Computed values

reaction Rh(C2H4)2(acac)* → Rh(C2H4)2* + acac* on Rh(211) precovered with 5.6 Al per nm², 1.78 nm² cell, acac: acetylacetonate / harmonic transition-state theory on optB88-vdW//rev-vdW-DF2 (remark: the same calculation in rev-vdW-DF2 missed its lab check on clean surfaces' barriers; it may split as it lands; may be too fast, as any rise to the separated fragments isn't counted) / lg(k_fwd/s⁻¹) at 200 °C 11.0 / lg(k_fwd/s⁻¹) at 300 °C 11.2 / lg(k_fwd/s⁻¹) at 400 °C 11.4
surface reaction IrF6(ads) + H(ads) → IrF5(ads) + HF(ads) on Ir(211) bearing 5.5 preadsorbed H per nm², supercell area of 1.09 nm² / harmonic transition-state theory on rev-vdW-DF2 (remark: this method missed its lab check on clean surfaces' barriers; only an estimate, as no saddle converged; may be too fast, as any rise to the separated fragments isn't counted) / lg(kf/s⁻¹) at 200 °C, site-normalised, unit coverages 5.3 / lg(kf/s⁻¹) at 300 °C, site-normalised, unit coverages 6.8 / lg(kf/s⁻¹) at 400 °C, site-normalised, unit coverages 7.8
reaction Mo(C6H6)2* → Mo(cyclo[CCHCHCHCHCH])(C6H6)* + H* on Mo(321) precovered with 10.8 H per nm², supercell area of 1.67 nm² / harmonic transition-state theory on RPBE//rev-vdW-DF2 (remark: an adsorbate's ring lies on the surface, and has nearly left its metal; may be too fast, as any rise to the separated fragments isn't counted) / lg(k_fwd/s⁻¹) at 200 °C 6.0 / lg(k_fwd/s⁻¹) at 300 °C 7.2 / lg(k_fwd/s⁻¹) at 400 °C 8.0
CH3Br* → CH3* + Br* on Si-terminated HfSi(210) (b < c < a) / harmonic transition-state theory on r2SCAN+rVV10//rev-vdW-DF2 (remark: the same calculation in rev-vdW-DF2 missed its lab check on barriers) / lg(k_fwd/s⁻¹) at 200 °C 5.4 / lg(k_fwd/s⁻¹) at 300 °C 6.7 / lg(k_fwd/s⁻¹) at 400 °C 7.6 / log10 of the backward rate constant in site⁻¹ s⁻¹ at 300 °C and unit coverages -4.5 / reactive sticking coefficient at 300 °C (log10) -0.9
the reaction CH3CC* → CH2CC* + H* on Co/Si-terminated CoSi2(110) / harmonic transition-state theory on optB88-vdW//rev-vdW-DF2 (remark: the same calculation in rev-vdW-DF2 missed its lab check on barriers) / lg(k_fwd/s⁻¹) at 200 °C -0.4 / lg(k_fwd/s⁻¹) at 300 °C 1.8 / lg(k_fwd/s⁻¹) at 400 °C 3.3 / log10 of the backward rate constant in site⁻¹ s⁻¹ at 300 °C and unit coverages 4.4
splitting of chemisorbed NiI2 into adsorbed NiI and an iodine adatom on Al-terminated Ni2Al3(10-11) / harmonic transition-state theory on r2SCAN+rVV10//rev-vdW-DF2 (remark: the same calculation in rev-vdW-DF2 missed its lab check on barriers) / lg(k_fwd/s⁻¹) at 200 °C 10.4 / lg(k_fwd/s⁻¹) at 300 °C 10.8 / lg(k_fwd/s⁻¹) at 400 °C 11.0 / log10 of the backward rate constant in site⁻¹ s⁻¹ at 300 °C and unit coverages 10.8
the reaction MoOCl4* + Si* → MoOCl3* + SiCl* on Si-terminated tetragonal MoSi2(112) precovered with 16.9 Si per nm², 1.24 nm² cell / harmonic transition-state theory on optB88-vdW//rev-vdW-DF2 (remark: the same calculation in rev-vdW-DF2 missed its lab check on clean surfaces' barriers; the surface itself rearranges; the layer rearranges into a lower form than its reference; the layer has a lower arrangement that the search missed; the barrier may be too high, as the path starts above the reactants' lowest state; the barrier may be too low, as DFT didn't follow the whole path; DFT didn't follow the whole path; may be too fast, as any rise to the separated fragments isn't counted) / lg(kf/s⁻¹) at 200 °C, site-normalised, unit coverages 0.8 / lg(kf/s⁻¹) at 300 °C, site-normalised, unit coverages 3.1 / lg(kf/s⁻¹) at 400 °C, site-normalised, unit coverages 4.7
the reaction Ta(CH3O)5(NH)* → Ta(CH3O)5* + NH* on N-terminated ε-TaN(10-11) / harmonic transition-state theory on r2SCAN+rVV10//rev-vdW-DF2 (remark: the same calculation in rev-vdW-DF2 missed its lab check on barriers; a much lower path may exist) / lg(k_fwd/s⁻¹) at 200 °C -5.2 / lg(k_fwd/s⁻¹) at 300 °C -1.8 / lg(k_fwd/s⁻¹) at 400 °C 0.6 / log10 of the backward rate constant in site⁻¹ s⁻¹ at 300 °C and unit coverages -11.1
surface reaction Ru(CO)5(ads) + O(ads) → Ru(CO)4(ads) + CO2(ads) on Ru(0001) bearing 10.1 preadsorbed O per nm², supercell area of 1.59 nm² / harmonic transition-state theory on RPBE//rev-vdW-DF2 (remark: an adsorbed state may be short-lived; the path may rise further; only an estimate, as no saddle converged; may be too fast, as any rise to the separated fragments isn't counted) / lg(kf/s⁻¹) at 200 °C, site-normalised, unit coverages -8.3 / lg(kf/s⁻¹) at 300 °C, site-normalised, unit coverages -4.5 / lg(kf/s⁻¹) at 400 °C, site-normalised, unit coverages -1.9
Cl loss from adsorbed SiCl4 to give SiCl3* and Cl* on the Ni/Si termination of NiSi(111) after preadsorption of 1.7 CH2CHCH2/nm², supercell area of 1.16 nm² / harmonic transition-state theory on r2SCAN+rVV10//rev-vdW-DF2 (remark: the same calculation in rev-vdW-DF2 missed its lab check on clean surfaces' barriers; DFT didn't follow the whole path; may be too fast, as any rise to the separated fragments isn't counted) / lg(k_fwd/s⁻¹) at 200 °C 6.7 / lg(k_fwd/s⁻¹) at 300 °C 7.7 / lg(k_fwd/s⁻¹) at 400 °C 8.4 / log10 of the reactive uptake coefficient at 300 °C, excluding site blocking by the layer -4.1
reaction cyclo[C(CH2)CCHCHCH]* → cyclo[C(CH)CCHCHCH]* + H* on Si-terminated PtSi(011) (axes b < a < c) precovered with 15.8 Si per nm², supercell area of 1.58 nm² / harmonic transition-state theory on r2SCAN+rVV10//rev-vdW-DF2 (remark: the same calculation in rev-vdW-DF2 missed its lab check on clean surfaces' barriers; the surface itself rearranges; the layer rearranges into a higher form than its reference, and a lower one may exist; the search may have missed a lower arrangement of the layer) / lg(k_fwd/s⁻¹) at 200 °C -1.1 / lg(k_fwd/s⁻¹) at 300 °C 1.3 / lg(k_fwd/s⁻¹) at 400 °C 3.1
reaction Al(EtCp)(CH3)2* → Al(CH3)2* + (EtCp)* on Al/Co-terminated CoAl(110) / harmonic transition-state theory on optB88-vdW//rev-vdW-DF2 (remark: the same calculation in rev-vdW-DF2 missed its lab check on barriers; an adsorbate's ring lies on the surface, and has nearly left its metal; only an estimate, as no saddle converged) / lg(k_fwd/s⁻¹) at 200 °C 11.5 / lg(k_fwd/s⁻¹) at 300 °C 11.9 / lg(k_fwd/s⁻¹) at 400 °C 12.3
surface reaction Ti(cyclo[CCHCHCHCHCH])(C6H6)(ads) → Ti(C6H6)(ads) + cyclo[CCHCHCHCHCH](ads) on Ti5Si3(0001) with Si/Ti termination / harmonic transition-state theory on optB88-vdW//rev-vdW-DF2 (remark: the same calculation in rev-vdW-DF2 missed its lab check on barriers; the program warned about an electronic state; a much lower path may exist) / lg(k_fwd/s⁻¹) at 200 °C -2.3 / lg(k_fwd/s⁻¹) at 300 °C 0.4 / lg(k_fwd/s⁻¹) at 400 °C 2.3 / log10 of the backward rate constant in site⁻¹ s⁻¹ at 300 °C and unit coverages 2.9
the reaction AlHCl2* → AlHCl* + Cl* on Co(0001) / harmonic transition-state theory on RPBE//rev-vdW-DF2 (remark: a bond is so stretched that an adsorbate may be little more than its pieces; the saddle has no imaginary mode on a rigid slab) / lg(k_fwd/s⁻¹) at 200 °C 11.9 / lg(k_fwd/s⁻¹) at 300 °C 12.0 / lg(k_fwd/s⁻¹) at 400 °C 12.0
reaction SiH3CH3* → CH3* + SiH3* on Ru/Si-terminated CsCl-type RuSi(110) precovered with 2.1 tmm per nm², 0.97 nm² cell, tmm: trimethylenemethane / harmonic transition-state theory on rev-vdW-DF2 (remark: this method missed its lab check on clean surfaces' barriers; it may split as it lands; the surface itself rearranges) / lg(k_fwd/s⁻¹) at 200 °C -9.3 / lg(k_fwd/s⁻¹) at 300 °C -5.4 / lg(k_fwd/s⁻¹) at 400 °C -2.8
the reaction SiIN(CH3)2* → N(CH3)2* + SiI* on Si-terminated Mo5Si3(110) / harmonic transition-state theory on r2SCAN+rVV10//rev-vdW-DF2 (remark: the same calculation in rev-vdW-DF2 missed its lab check on barriers) / lg(k_fwd/s⁻¹) at 200 °C 1.4 / lg(k_fwd/s⁻¹) at 300 °C 3.3 / lg(k_fwd/s⁻¹) at 400 °C 4.5 / log10 of the backward rate constant in site⁻¹ s⁻¹ at 300 °C and unit coverages 0.7